Compound	Symmetry	Case	Functional	Remark	γ_surf [J/m²]
Sc2InAlN4	P4mm	(110) surface, 8.9 Å film	PET-OMat-S (machine-learned potential)	-	0.76
Sr2MnO3Cl(1 0 0) surface	P4/nmm	3.9 Å thick	PET-OMat-S (machine-learned potential)	-	0.63
KNa2Sb	Fm-3m	(110) surface, 10.9 Å film	r2SCAN meta-GGA	-	0.40
V2MoMn	F-43m	(110) surface, 10.4 Å film	HSE06 hybrid DFT	doubtful: it includes the strain energy of another functional's geometry	3.20
Ti2VO6(1 0 0) surface	Pnnm	9.3 Å thick	DFT (PBEsol)	-	0.80
MgRuAs	P-62m	(10-10) surface, 5.8 Å film	rMS-RPBEl	doubtful: it includes the strain energy of another functional's geometry	1.43
Sn3P4	R-3m	(11-20) surface, 8.2 Å film	DFT (PBEsol)	-	0.51
RbSrSb(1 0 0) surface	P4/nmm	8.4 Å thick	HSE06 hybrid DFT	-	0.39
Rh8Cu	I4/mmm	(100) surface, 8.0 Å film	r2SCAN+D3(BJ)	-	3.01
RuAl6Si2(10-10) surface	P-62m	11.7 Å thick	DFT (PBEsol)	-	1.01
MgY4In3(1 0 0) surface	I4/mmm	7.9 Å thick	HSE06 hybrid DFT	doubtful: it includes the strain energy of another functional's geometry	1.00
CoNi3Al3(1 1 0) surface	Imm2	10.5 Å thick	r2SCAN meta-GGA	-	1.45
Sc2W2C3(0 0 1) surface	C2/m	5.2 Å thick	r2SCAN meta-GGA	-	2.31
CoPt2Cu4(1 0 0) surface	Immm	5.3 Å thick	r2SCAN meta-GGA	-	1.96
IrGaGe2	Cmcm	(110) surface, 3.6 Å film	HSE06 hybrid DFT	doubtful: it includes the strain energy of another functional's geometry	0.96
Nb2MoCo(1 1 0) surface	P4/mmm	4.5 Å thick	SevenNet-l3i5 (machine-learned potential)	-	1.76
Co2Pt	I41/amd	(001) surface, 21.9 Å film	N12	doubtful: it includes the strain energy of another functional's geometry	2.18
IrRh(1 1 0) surface	Pmmn	11.0 Å thick	rev-vdW-DF2	doubtful: it includes the strain energy of another functional's geometry	2.60
TiSiC2(1 1 0) surface	Pmc2_1	11.4 Å thick	DFT (PBEsol)	-	1.99
ScAuIn	P-62m	(10-10) surface, 11.0 Å film	DFT (PBEsol)	-	1.48
Pt2CuIn4(11-20) surface	R-3m	4.3 Å thick	DFT-LDA	doubtful: it includes the strain energy of another functional's geometry	1.18
YScCSe(11-20) surface	R3m	3.6 Å thick	r2SCAN meta-GGA	-	1.10
ScHfAu4(0 1 0) surface	C2/m	3.5 Å thick	DFT (PBEsol)	-	1.75
Sr2Pd2Bi3(1 0 0) surface	C2/m	15.9 Å thick	r2SCAN meta-GGA	-	0.40
In8Al(1 0 0) surface	I4/mmm	20.3 Å thick	DFT-LDA	doubtful: it includes the strain energy of another functional's geometry	0.56
Rh2Cu5(1 0 0) surface	C2/c	11.4 Å thick	HSEsol	doubtful: it includes the strain energy of another functional's geometry	1.82
ScZr2Bi(0 1 0) surface	Cmcm	10.4 Å thick	PET-OMat-S (machine-learned potential)	-	0.48
Cd2ZnSSe2(11-20) surface	P3m1	10.3 Å thick	PET-OMat-S (machine-learned potential)	-	0.28
CaLaAuZn(1 1 0) surface	F-43m	5.2 Å thick	HISS+SOC	doubtful: it includes the strain energy of another functional's geometry	0.76
La5Cu4Zn	P4/mmm	(110) surface, 5.1 Å film	DFT (PBEsol)	-	0.87
Ba2AlSiP(0 1 0) surface	P2_1/m	17.3 Å thick	optPBE-vdW	doubtful: it includes the strain energy of another functional's geometry	0.80
InAlBSb3(0 1 0) surface	Cm	4.2 Å thick	SevenNet-l3i5 (machine-learned potential)	-	0.34